DFT results

compound  case  theory  remark  result
amorphous In-Zn oxide (In:Zn = 1:2)  O atom (bonded to 1 In and 3 Zn; to 1 In and 2 Zn without the defect; 3.61 Å from the defect) at an O vacancy with two H 4.1 and 4.2 Å away (charge 0; as two H on metals; the missing O was bonded to 4 In; the metals nearest to the vacant site are In at 2.3 Å, In at 2.6 Å, In at 2.6 Å, In at 2.8 Å and Zn at 3.0 Å)  LAK on r2SCAN geometries  such values missed their lab check; a learned potential made the glass  ¹⁷O C_Q -1.21 MHz
amorphous Ga-Zn-O with Ga:Zn = 1:2  O atom (bonded to 1 Ga and 3 Zn; to 1 Ga and 2 Zn without the defect; 3.88 Å from the defect) at interstitial H (charge -1; as H on metal; nearest metals Ga at 1.6 Å, Zn at 1.7 Å, Zn at 2.8 Å, Ga at 3.1 Å and Zn at 3.4 Å)  r2SCAN meta-GGA  such values missed their lab check; a learned potential made the glass; usually not the lowest form at this charge; includes a lasting rearrangement of the glass  ¹⁷O C_Q -3.82 MHz; asymmetry parameter η of the electric field gradient tensor 0.47
amorphous In-Ga-O with In:Ga = 1:5  O atom (bonded to 1 In and 2 Ga; 3.13 Å from the defect) at interstitial H (charge +1; as a hydroxyl; nearest metals Ga at 2.5 Å, In at 2.6 Å, Ga at 2.6 Å, In at 2.6 Å and Ga at 2.7 Å)  r2SCAN meta-GGA  such values missed their lab check; a learned potential made the glass  ¹⁷O C_Q 4.63 MHz; asymmetry parameter η of the electric field gradient tensor 0.59
amorphous In-Ga-Zn oxide (In:Ga:Zn = 1:4:1)  O atom (of a hydroxyl; neighbours Ga at 2.08 Å (which has 5 O), In at 2.18 Å (5 O), In at 2.38 Å (6 O); H at 0.989 Å; 0.99 Å from the defect) at interstitial H (charge +1; as a hydroxyl; nearest metals Ga at 2.4 Å, Zn at 2.5 Å, In at 2.6 Å, In at 2.8 Å and Zn at 3.4 Å)  r2SCAN meta-GGA  such values missed their lab check; a learned potential made the glass  ¹⁷O C_Q -5.22 MHz; asymmetry parameter η of the electric field gradient tensor 0.42
amorphous In-Ga-O with In:Ga = 3:1  O atom (bonded to 4 In; 2.88 Å from the defect) at an O vacancy holding one H (charge +1; as H on metal; the missing O was bonded to 4 In; nearest metals In at 2.2 Å, In at 2.3 Å, In at 2.3 Å, In at 2.4 Å and In at 3.6 Å)  LAK on r2SCAN geometries  such values missed their lab check; a learned potential made the glass  ¹⁷O C_Q 1.79 MHz
non-crystalline In–Ga–Zn oxide with [In]:[Ga]:[Zn] = 1:3:2  O atom (bonded to 1 In, 1 Ga and 1 Zn at 1.88 to 2.21 Å), melt-quench model no. 6, without defects  LAK on r2SCAN geometries  such values missed their lab check; a learned potential made the glass  ¹⁷O C_Q -3.43 MHz
InGaZnO4 in the amorphous state  O atom (bonded to 1 Ga and 2 Zn; to 1 In, 1 Ga and 2 Zn without the defect; 3.21 Å from the defect) at interstitial H (charge -1; as a hydroxyl; nearest metals Ga at 2.6 Å, Ga at 2.7 Å, In at 2.9 Å, Ga at 3.0 Å and Ga at 3.4 Å)  r2SCAN meta-GGA  such values missed their lab check; a learned potential made the glass; metals trap two of the electrons, and in HSE06 such forms are almost never as stable as charge +1; includes a lasting rearrangement of the glass  ¹⁷O C_Q -4.56 MHz; asymmetry parameter η of the electric field gradient tensor 0.56
non-crystalline In–Ga–Zn oxide with [In]:[Ga]:[Zn] = 2:1:3  O atom (bonded to 4 Zn at 1.97 to 2.10 Å), melt-quench model no. 3, without defects  r2SCAN with semicore states  such values missed their lab check; a learned potential made the glass  ¹⁷O C_Q 2.49 MHz
amorphous In-Ga-O with In:Ga = 1:2  O atom (bonded to 3 Ga; 3.02 Å from the defect) at interstitial H (charge -1; as H on metal; nearest metals Ga at 1.7 Å, In at 1.9 Å, In at 2.4 Å, Ga at 2.9 Å and Ga at 3.4 Å)  HSE06 on r2SCAN geometries  such values missed their lab check; a learned potential made the glass; usually not the lowest form at this charge  ¹⁷O C_Q 6.09 MHz
non-crystalline In–Ga–Zn oxide with [In]:[Ga]:[Zn] = 3:2:1  O atom (bonded to 2 In and 2 Ga; 2.72 Å from the defect) at an O vacancy holding one H (charge -1; as H on metal; the missing O was bonded to 2 In and 2 Ga; nearest metals Ga at 1.6 Å, Ga at 1.7 Å, In at 2.5 Å, In at 2.9 Å and In at 3.5 Å)  LAK on r2SCAN geometries  such values missed their lab check; a learned potential made the glass; metals trap two of the electrons, and in HSE06 such forms are almost never as stable as charge +1; includes a lasting rearrangement of the glass; the sign means little, as η is near 1  ¹⁷O C_Q -2.13 MHz
non-crystalline In–Ga–Zn oxide with [In]:[Ga]:[Zn] = 1:2:1  O atom (bonded to 1 Ga and 3 Zn; 3.39 Å from the defect) at an O vacancy (charge +2; the missing O was bonded to 2 Ga and 2 Zn; nearest metals Ga at 2.1 Å, Zn at 2.2 Å, Zn at 2.5 Å, Ga at 2.6 Å and Ga at 3.4 Å)  LAK on r2SCAN geometries  such values missed their lab check; a learned potential made the glass  ¹⁷O C_Q -2.91 MHz
amorphous In-Zn-O with In:Zn = 1:3  O atom (bonded to 1 In and 3 Zn; 3.35 Å from the defect) at interstitial H (charge +1; as a hydroxyl; nearest metals Zn at 2.4 Å, In at 2.5 Å, Zn at 2.5 Å, In at 2.6 Å and Zn at 3.0 Å)  r2SCAN meta-GGA  such values missed their lab check; a learned potential made the glass  ¹⁷O C_Q 0.98 MHz; asymmetry parameter η of the electric field gradient tensor 0.60
amorphous In-Zn oxide (In:Zn = 2:1)  O atom (bonded to 3 In and 1 Zn; 2.62 Å from the defect) at interstitial H (charge -1; as a hydroxyl; nearest metals Zn at 2.3 Å, Zn at 2.4 Å, Zn at 2.7 Å, In at 2.7 Å and In at 3.0 Å)  HSE06 on r2SCAN geometries  such values missed their lab check; a learned potential made the glass; it may ionize in a larger cell; metals trap two of the electrons, and in HSE06 such forms are almost never as stable as charge +1  ¹⁷O C_Q 2.58 MHz
amorphous Ga-Zn oxide (Ga:Zn = 1:1)  O atom (bonded to 2 Ga and 2 Zn; 3.83 Å from the defect) at interstitial H (charge -1; as a hydroxyl; nearest metals Zn at 2.2 Å, Ga at 2.5 Å, Zn at 2.5 Å, Zn at 2.7 Å and Ga at 3.0 Å)  LAK on r2SCAN geometries  such values missed their lab check; a learned potential made the glass; metals trap two of the electrons; the sign means little, as η is near 1  ¹⁷O C_Q -3.22 MHz
non-crystalline In–Ga–Zn oxide with [In]:[Ga]:[Zn] = 10:1:1  O atom (bonded to 4 In at 2.07 to 2.34 Å), melt-quench model no. 7, without defects  LAK on r2SCAN geometries  such values missed their lab check; a learned potential made the glass  ¹⁷O C_Q -2.61 MHz
non-crystalline In–Ga–Zn oxide with [In]:[Ga]:[Zn] = 2:3:1  O atom (bonded to 2 In and 1 Ga at 1.81 to 2.10 Å), melt-quench model no. 3, without defects  LAK on r2SCAN geometries  such values missed their lab check; a learned potential made the glass  ¹⁷O C_Q 5.20 MHz